* SrNi$_2$As$_2$ (space group #139), +3% biaxial strain in the (001) plane: PET-MAD-S 1.6 (machine-learned potential) volume 18 Å³ per atom
* Ba$_2$BiNbO$_6$ (space group #123): SCAN (remark: doubtful: it includes the strain energy of another functional's geometry) formation energy -2.5 eV per atom
* HgZnO$_2$ (space group #160): SevenNet-l3i5 (machine-learned potential) volume 15 Å³ per atom
* L11 NiCu, +2% biaxial strain in the (0001) plane: GGA-PBE (remark: doubtful) net magnetic moment 0.1 μB per atom